1. RbYNb6Cl18 (R3): r²SCAN+rVV10 Rb-site Vzz 0.45 ×10²¹ V/m², asymmetry parameter η of the Rb EFG tensor 0.00, absolute value of the nuclear quadrupole coupling constant of rubidium 1.45 MHz, highest NQR transition frequency for Rb 0.726 MHz, Y-site Vzz -0.60 ×10²¹ V/m², asymmetry parameter η of the Y EFG tensor 0.00
2. Y3Co2Sn3 (Cmcm): DFT (r2SCAN) Co-site Vzz 4.48 ×10²¹ V/m², asymmetry parameter η of the Co EFG tensor 0.47, absolute value of the nuclear quadrupole coupling constant of cobalt 45.5 MHz, highest NQR transition frequency for Co 9.51 MHz
3. Fr2AgCoF6 (Immm): r²SCAN+U Fr-site Vzz -2.47 ×10²¹ V/m², asymmetry parameter η of the Fr EFG tensor 0.98, Ag-site Vzz -4.28 ×10²¹ V/m², asymmetry parameter η of the Ag EFG tensor 0.18, Co-site Vzz 21.9 ×10²¹ V/m², asymmetry parameter η of the Co EFG tensor 0.18
4. NaUVO6 (P21/c): DFT (r2SCAN) V-site Vzz 1.23 ×10²¹ V/m², asymmetry parameter η of the V EFG tensor 0.52, absolute value of the nuclear quadrupole coupling constant of vanadium 1.54 MHz, highest NQR transition frequency for V 0.321 MHz
5. Y3ScPd12 (P4/mmm): DFT (r2SCAN) Sc-site Vzz -0.13 ×10²¹ V/m², asymmetry parameter η of the Sc EFG tensor 0.00, absolute value of the nuclear quadrupole coupling constant of scandium 0.703 MHz, highest NQR transition frequency for Sc 0.151 MHz
6. YSc2Te4 (Cmcm): r²SCAN+rVV10 Y-site Vzz 7.05 ×10²¹ V/m², asymmetry parameter η of the Y EFG tensor 0.82, Sc-site Vzz -0.46 ×10²¹ V/m², asymmetry parameter η of the Sc EFG tensor 0.39, absolute value of the nuclear quadrupole coupling constant of scandium 2.43 MHz, highest NQR transition frequency for Sc 0.512 MHz
7. ScNiRhGe3 (I4/mmm): DFT (r2SCAN) Sc-site Vzz -0.78 ×10²¹ V/m², asymmetry parameter η of the Sc EFG tensor 0.00, absolute value of the nuclear quadrupole coupling constant of scandium 4.14 MHz, highest NQR transition frequency for Sc 0.888 MHz, Ni-site Vzz -3.52 ×10²¹ V/m², asymmetry parameter η of the Ni EFG tensor 0.00
8. TaCu5Au4 (P4/mmm): DFT (r2SCAN) Ta-site Vzz 9.11 ×10²¹ V/m², asymmetry parameter η of the Ta EFG tensor 0.00, absolute value of the nuclear quadrupole coupling constant of tantalum 698 MHz, highest NQR transition frequency for Ta 150 MHz
9. AgSb(SO4)2 (R-3): DFT (r2SCAN) S-site Vzz -3.13 ×10²¹ V/m², asymmetry parameter η of the S EFG tensor 0.00, absolute value of the nuclear quadrupole coupling constant of sulfur 5.25 MHz, highest NQR transition frequency for S 2.62 MHz
10. Ag2InAl (C2/m): DFT (r2SCAN) Ag-site Vzz 3.25 ×10²¹ V/m², asymmetry parameter η of the Ag EFG tensor 0.53, In-site Vzz -5.86 ×10²¹ V/m², asymmetry parameter η of the In EFG tensor 0.96, absolute value of the nuclear quadrupole coupling constant of indium 109 MHz, highest NQR transition frequency for In 16.8 MHz
11. C13H8BrClFNO (P-1): r²SCAN+rVV10 O-site Vzz 13.3 ×10²¹ V/m², asymmetry parameter η of the O EFG tensor 0.33, absolute value of the nuclear quadrupole coupling constant of oxygen 8.23 MHz, highest NQR transition frequency for O 2.42 MHz, N-site Vzz -7.78 ×10²¹ V/m², asymmetry parameter η of the N EFG tensor 0.03
12. CsAgHfSe3 (P21/m): r²SCAN+rVV10 Cs-site Vzz -6.92 ×10²¹ V/m², asymmetry parameter η of the Cs EFG tensor 0.90, absolute value of the nuclear quadrupole coupling constant of cesium 0.574 MHz, highest NQR transition frequency for Cs 0.112 MHz, Ag-site Vzz -0.58 ×10²¹ V/m², asymmetry parameter η of the Ag EFG tensor 0.18